| compound | space group | case | theory | remark | result |
|---|---|---|---|---|---|
| 3C-carborundum | F-43m | substitutional Au on the Si site (Au_Si), lowest-energy configuration for each charge state | DFT-r2SCAN | the spin is unsure; not checked against measurements | (+/0) thermodynamic transition level above the valence band edge 0.34 eV; pressure coefficient of the energy separation from the VBM up to the (+1/0) level 4 meV/GPa; shift per unit pressure of the (+1/0) trap depth measured from the conduction band edge, E_C − E_T -7 meV/GPa |
| hexagonal lanthanum sesquioxide | - | substitutional C on the O site (C_O), M_tot = 0 μ_B at q = +6, M_tot = 1 μ_B at q = +5, metastable state at q = +6 | HISS | one charge is never the lowest (negative U); an unsure charge correction; this method missed its lab check | (6+/5+) thermodynamic transition level above the valence band edge 3.40 eV; (6+/5+) thermodynamic transition level below the conduction band edge 2.49 eV |
| ordered Ga0.875Al0.125As | F-43m | substitutional Si on the Al site (Si_Al), chemically ordered alloy | HSE06 + a hydrogenic model with r²SCAN's band mass | spin-orbit coupling matters here, and is left out; this method missed its lab check | (+/0) thermodynamic transition level above the valence band edge 1.48 eV; donor ionization energy (+/0) 0.00 eV |
| Si2CN4 | Aea2 | In on C's site | DD-RSH-CAM | a lower state may be missing; an unsure finite-size correction; the carriers may be the host's own; a charge may not be stable; this method missed its lab check | (3−/5−) thermodynamic transition level above the valence band edge 7.01 eV; (3−/5−) thermodynamic transition level below the conduction band edge 0.45 eV |
| cubic cadmium(II) telluride | - | substitutional Cl on the Te site complexed with a vacant Cd site (Cl_Te–Va_Cd), lowest-energy configuration for each charge state | DFT-HSE06 | not checked against measurements | (+/−) thermodynamic transition level above the valence band edge 0.33 eV; pressure coefficient of the energy separation from the VBM up to the (+1/-1) level -79 meV/GPa; shift per unit pressure of the (+1/-1) trap depth measured from the conduction band edge, E_C − E_T 165 meV/GPa |
| wurtzite beryllium monoxide | P63mc | interstitial Pd (Pd_i) | DD-RSH-CAM | a lower state may be missing; less sure for a partly filled d or f shell; the host's gap may be too wide; this method missed its lab check | (+/0) thermodynamic transition level above the valence band edge 5.59 eV; donor ionization energy (+/0) 6.08 eV; (0/2−) thermodynamic transition level above the valence band edge 8.87 eV; (0/2−) thermodynamic transition level below the conduction band edge 2.80 eV; (2−/4−) thermodynamic transition level above the valence band edge 10.52 eV; (2−/4−) thermodynamic transition level below the conduction band edge 1.15 eV |
| ζ-diniobium pentoxide | - | interstitial Ag (Ag_i) | DD-RSH-CAM | a lower state may be missing; less sure for a partly filled d or f shell; this method missed its lab check | (4+/3+) thermodynamic transition level above the valence band edge 1.12 eV; (4+/3+) thermodynamic transition level below the conduction band edge 3.69 eV |
| Cl adatom at the Se surface of suspended single-layer Janus 2H-MoSSe | - | - | DFT-HSE06 | a charge is only barely stable; such values missed their lab check | (+/0) thermodynamic transition level above the valence band edge 0.08 eV; donor ionization energy (+/0) 2.02 eV; ε(+1/0) − E_vac -5.99 eV |
| added Co atom in a-La2O3 | - | averaged over cells with only the lowest-energy site of each counted | DFT-r2SCAN | not checked against measurements; a learned potential made the glass; charge or spin leaves the guest in some cells; an electronic state is unsure | (3+/2+) thermodynamic transition level above the valence band edge 0.63 eV |
| zinc-blende GaP | F-43m | Ag on Ga's site, net spin 2 μB at charge 0 and 1 μB at charge -1 | DFT-r2SCAN | the spin is unsure; this method missed its lab check | acceptor ionization energy (0/−) 0.34 eV; (0/−) thermodynamic transition level below the conduction band edge 1.51 eV |
| cuprite (red copper oxide) | - | substitutional Cl on the O site (Cl_O), spin magnetic moments of 0 and 1 μB in charge states +1 and 0, respectively | DFT-r2SCAN | it has rearranged away from the named sites; one charge is never the lowest (negative U); one charge would lose its carrier to a band; this method missed its lab check | (+/0) thermodynamic transition level above the valence band edge -0.01 eV; donor ionization energy (+/0) 0.80 eV |
| cubic boron nitride | - | interstitial Si (Si_i) | G0W0 from r²SCAN + r²SCAN relaxation energies | a lower state may be missing; the guest may have taken a host atom's site; an unsure finite-size correction; the host's gap may be too narrow; not converged with the cell's size; not checked against measurements | (4+/2+) thermodynamic transition level above the valence band edge 1.75 eV; (2+/+) thermodynamic transition level above the valence band edge 3.03 eV |
| ordered PbZr0.5Ti0.5O3 | R3m | substitutional Mn on the Zr site (Mn_Zr) | r²SCAN with HSE06 band edges | not converged with the cell's size; less sure for a partly filled d or f shell; the host's gap is unsure; this method missed its lab check | (2+/0) thermodynamic transition level above the valence band edge 0.38 eV; (2+/0) thermodynamic transition level below the conduction band edge 3.50 eV |
| ordered GeSe0.25S0.75 | P-1 | substitutional Cu on the Ge site (Cu_Ge), at the 2i position of the ordered alloy, a site surrounded by 2 S and 1 Se atoms at 2.48 Å on average | r²SCAN+rVV10 with HSE06 band edges | less sure for a partly filled d or f shell; a charge may not be stable; this method missed its lab check | (−/3−) thermodynamic transition level above the valence band edge 1.49 eV; (−/3−) thermodynamic transition level below the conduction band edge 0.13 eV |
| ordered Mg0.75Cd0.25Te | P-43m | substitutional N on the Te site (N_Te), chemically ordered alloy | DD-RSH-CAM | spin-orbit coupling matters here, and is left out; a lower state may be missing; this method missed its lab check | (+/0) thermodynamic transition level above the valence band edge 0.31 eV; donor ionization energy (+/0) 3.05 eV; acceptor ionization energy (0/−) 0.90 eV; (0/−) thermodynamic transition level below the conduction band edge 2.46 eV |
| cubic zinc monosulfide | - | substitutional Ti on the Zn site (Ti_Zn) | DD-RSH-CAM | less sure for a partly filled d or f shell; this method missed its lab check | (2+/+) thermodynamic transition level above the valence band edge 0.74 eV; (2+/+) thermodynamic transition level below the conduction band edge 3.35 eV; (+/0) thermodynamic transition level above the valence band edge 2.23 eV; donor ionization energy (+/0) 1.86 eV |